First-principles data

| Compound | Symmetry | System | Method | Remark | Result |
|---|---|---|---|---|---|
| Fe | Im-3m, no. 229 | (123)[11-1] shear loading, all other σ<sub>ij</sub> = 0 | GGA-PBEsol | - | bond length d of the most stretched Fe–Fe pair at a shear strain of 17.5% 3.019 Å; bond length d of the most stretched Fe–Fe pair at a shear strain of 19.5% 3.061 Å; bond length d of the most stretched Fe–Fe pair at a shear strain of 21% 3.097 Å; bond length d of the most stretched Fe–Fe pair at a shear strain of 21.9% 3.120 Å; bond length d of the most stretched Fe–Fe pair at a shear strain of 22.8% 3.146 Å; bond length d of the most stretched Fe–Fe pair at a shear strain of 24.5% 3.207 Å |
| FeAl | Pm-3m, no. 221 | (112)[-1-11] shear loading, all other σ<sub>ij</sub> = 0 | r2SCAN meta-GGA | a lower, probably false magnetic state was set aside; run without spin, though a magnetic state lies lower at the highest stress; past the first instability in r2SCAN | bond length d of the most stretched Fe–Fe pair at a shear strain of 26.2% 3.308 Å; bond length d of the most stretched Fe–Fe pair at a shear strain of 27.1% 3.324 Å; bond length d of the most stretched Fe–Fe pair at a shear strain of 28% 3.342 Å |